{"formula": "La2RhAu", "sg": "Amm2, #38", "case": "(100) surface plane, terminated by a half layer of LaRh over LaAu", "xc": "r2SCAN meta-GGA", "vacuum work function [eV]": 2.6}
{"formula": "YRu2Si2", "sg": "I4/mmm, #139", "case": "(001) surface plane, terminated by Y over Si", "xc": "r2SCAN meta-GGA", "vacuum work function [eV]": 2.6}
{"formula": "SrHfSb2", "sg": "R-3m, #166", "case": "(0001) surface plane, terminated by a half layer of Sr over Sb", "xc": "r2SCAN+rVV10", "vacuum work function [eV]": 2.0}
{"formula": "ErCd3", "sg": "Cmcm, #63", "case": "(110) surface plane, terminated by Cd over Cd and Cd", "xc": "r2SCAN meta-GGA", "vacuum work function [eV]": 4.0}
{"formula": "PbPt2O4", "sg": "P-1, #2", "case": "(100) surface plane, terminated by O over O and 3 Pt", "xc": "r2SCAN meta-GGA", "vacuum work function [eV]": 5.4}
{"formula": "Pd5S2", "sg": "C2/c", "case": "(20-1) surface, ending in S over Pd", "xc": "r2SCAN meta-GGA", "vacuum work function [eV]": 5.2}
{"formula": "ZrCoGa", "sg": "P-62m, #189", "case": "(10-10) surface plane, terminated by a half layer of Ga over Co", "xc": "r2SCAN meta-GGA", "vacuum work function [eV]": 4.3}
{"formula": "Sc3MgO", "sg": "Pm-3m, #221", "case": "(110) surface plane, terminated by a half layer of Sc over ScMgO", "xc": "r2SCAN meta-GGA", "vacuum work function [eV]": 3.4}
{"formula": "B2 ScRu", "case": "(111) surface plane, terminated by Sc over Ru", "xc": "r2SCAN meta-GGA", "vacuum work function [eV]": 3.3}
{"formula": "Cu6Zn3As4S12", "sg": "R3", "case": "(10-11) surface, ending in AsS over As", "xc": "r2SCAN meta-GGA", "vacuum work function [eV]": 5.7}
{"formula": "SbTeSe", "sg": "C2/m, #12", "case": "(001) surface plane, terminated by a half layer of Sb over Te", "xc": "r2SCAN+rVV10", "vacuum work function [eV]": 5.0}
{"formula": "Ni4Sn3Sb", "sg": "Pmm2", "case": "(001) surface, ending in Sb over 2 Ni", "xc": "r2SCAN meta-GGA", "vacuum work function [eV]": 4.7}
{"formula": "Sc2Cr3Si4", "sg": "P4_12_12, #92", "case": "(110) surface plane, terminated by Sc4CrSi4 over 2 Si", "xc": "r2SCAN meta-GGA", "vacuum work function [eV]": 4.1}
{"formula": "dinickel boride", "sg": "I4/mcm, #140", "case": "(110) surface plane, terminated by 2 Ni over Ni", "xc": "r2SCAN meta-GGA", "vacuum work function [eV]": 4.7}
{"formula": "Gd3Sn7", "sg": "Cmmm, #65", "case": "(110) surface plane, terminated by Sn over Gd, Sn and Sn", "xc": "r2SCAN meta-GGA", "vacuum work function [eV]": 4.1}
{"formula": "D03 Ta3W", "case": "(111) surface plane, terminated by Ta over W", "xc": "r2SCAN meta-GGA", "vacuum work function [eV]": 3.8}
{"formula": "Mn2CoSn3", "sg": "Cmmm, #65", "case": "(010) surface plane, terminated by a half layer of CoSn over Sn", "xc": "r2SCAN meta-GGA", "vacuum work function [eV]": 4.3}
{"formula": "Ca3AuAl3Si2", "sg": "P-62m, #189", "case": "(10-11) surface plane, terminated by a half layer of Al over Ca", "xc": "r2SCAN meta-GGA", "vacuum work function [eV]": 3.0}
{"formula": "MnU2N3", "sg": "Immm", "case": "(001) surface, ending in N over U", "xc": "r2SCAN meta-GGA", "vacuum work function [eV]": 2.5}
{"formula": "FePt3O8", "sg": "P6_3mc, #186", "case": "(0001) surface plane, terminated by 3 O over O", "xc": "r2SCAN meta-GGA", "vacuum work function [eV]": 7.7}
{"formula": "Zr3AlN", "sg": "Cmcm, #63", "case": "(010) surface plane, terminated by a half layer of Al over 2 Zr", "xc": "r2SCAN meta-GGA", "vacuum work function [eV]": 4.7}
{"formula": "ScFe6Sn6", "sg": "P6/mmm", "case": "(0001) surface, ending in Sn over 3 Fe", "xc": "r2SCAN meta-GGA", "vacuum work function [eV]": 4.7}
{"formula": "L12 TiPd3", "case": "(111) surface plane, terminated by TiPd3 over TiPd3", "xc": "r2SCAN meta-GGA", "vacuum work function [eV]": 5.0}
{"formula": "Ni2Fe3Sn(PO4)6", "sg": "R3, #146", "case": "(01-12) surface plane, terminated by a half layer of Ni over 2 O", "xc": "r2SCAN meta-GGA", "vacuum work function [eV]": 7.8}